Simulation summary

* C on Ga's site with added H near the interface of Si3N4 on the polar faces of GaN, 5.7 Å into the GaN from interface 1, the Ga face, (0001), of GaN against Si3N4: HSE06 (remark: one site in one model; not checked against measurements) binding energy (positive if bound) relative to interstitial H 4.9 Å into the GaN, Fermi level at the CBM of GaN 2.98 eV